Computed values

crystal, space group, theory, result
CaYPd2In4, Amm2, DFT-r2SCAN, plasma energy ħω_p 4.22 eV; √⟨v_F²⟩ 6.02 ×10⁵ m/s; product of resistivity and mean free path 17.6 ×10⁻¹⁶ Ω m²; smallest principal plasma frequency 3.96 eV; maximum plasma frequency 4.55 eV; product of bulk resistivity and mean free path (ρ0λ) along the optimal axis 15.4 ×10⁻¹⁶ Ω m²
YMnSi, P4/nmm, DFT-r2SCAN, ΔHf -0.67 eV per atom
HgGeSe, C2/m, r2SCAN+rVV10, ρλ figure of merit along the worst transport axis 165 ×10⁻¹⁶ Ω m²
AuHI, Fmmm, DFT-HSE06, calculated band-gap energy 2.17 eV
CaMg2Au2In2, R-3m, DFT-r2SCAN, color coordinate L* 76; color coordinate a* 10; b* (CIELAB color) 0.00; CIELAB chroma C* 10
YAu2Zn2Ga2, R-3m, DFT-r2SCAN, imaginary part of the interband dielectric function at 3 eV 15; imaginary part of the interband dielectric function at 5 eV 6.1
KV(SO4)2, C2/m, r2SCAN+U shifted to the HSE06 gap, static refractive index n(0) 1.63; electronic contribution to the dielectric constant 2.67; optical constant n at 589 nm 1.65; long-wavelength birefringence 0.051; optical birefringence at 589 nm 0.061; Abbe value 42
ZnUSbO6, P-31c, r2SCAN+U, mean Bader atomic volume of zinc 8.6 Å³; mean Bader atomic volume of uranium 15.5 Å³; mean Bader atomic volume of antimony 8.8 Å³; mean Bader atomic volume of oxygen 13.0 Å³
Nb12Sn3Sb, Pmmm, DFT-r2SCAN, mean Bader atomic volume of niobium 17.3 Å³; mean Bader atomic volume of tin 22.3 Å³; mean Bader atomic volume of antimony 23.3 Å³
Hf5Ge4, Pnma, DFT-r2SCAN, average Bader charge of Hf 1.32 e; average Bader charge of Ge -1.65 e
K3Fe5(PO4)6, C2/c, r2SCAN+U, mean Bader atomic volume of potassium 20.3 Å³; mean Bader atomic volume of iron 8.2 Å³; mean Bader atomic volume of phosphorus 2.8 Å³; mean Bader atomic volume of oxygen 15.8 Å³
ScNbMo14, Cmmm, DFT-r2SCAN, ΔHf 0.00 eV per atom
RhPt5Cu2, Pbam, DFT-r2SCAN, atomic volume 14.2 Å³/atom
ScMgCu4, F-43m, DFT-r2SCAN, plasma energy ħω_p 4.90 eV; √⟨v_F²⟩ 5.45 ×10⁵ m/s; product of resistivity and mean free path 11.8 ×10⁻¹⁶ Ω m²
MnCu6Zn2, C2/m, DFT-r2SCAN, Mn 3d orbital occupancy per atom 5.7; band center ε_3d − EF of occupied Mn states -3.23 eV; Cu 3d orbital occupancy per atom 9.8; band center ε_3d − EF of occupied Cu states -3.24 eV; Zn 3d orbital occupancy per atom 10; band center ε_3d − EF of occupied Zn states -7.70 eV
CaInSn, P21/c, DFT-r2SCAN, plasma energy ħω_p 1.72 eV; √⟨v_F²⟩ 4.23 ×10⁵ m/s; product of resistivity and mean free path 80.6 ×10⁻¹⁶ Ω m²; smallest principal plasma frequency 1.13 eV; maximum plasma frequency 2.02 eV; product of bulk resistivity and mean free path (ρ0λ) along the optimal axis 59.6 ×10⁻¹⁶ Ω m²